First-principles data

Q: What does DFT (PBE) give for ScAl3N4 (Pm-3m) (+3% [110] uniaxial strain)?
A: The energy relative to the unstrained cell is 11.10 meV/atom and the uniaxial stress, positive in tension is 12.27 GPa.

Q: What does MACE-MPA-0 (machine-learned potential) give for SnSiGe2 (R-3m) (+2.25% biaxial strain in (0001), no Poisson relaxation)?
A: The energy relative to the unstrained cell is 10.12 meV/atom and the mean in-plane stress, positive in tension is 2.711 GPa.

Task: estimate the EAM (force field) result for WMo6 (Fmmm) (-3% biaxial strain in (010), no Poisson relaxation).
Answer: energy relative to the unstrained cell 60.56 meV/atom and mean in-plane stress, positive in tension -22.10 GPa

Task: estimate the MACE-MPA-0 (machine-learned potential) result for Nb8C3N5 (Amm2) (+2.25% [010] uniaxial strain).
Answer: energy relative to the unstrained cell 8.650 meV/atom and uniaxial stress, positive in tension 11.08 GPa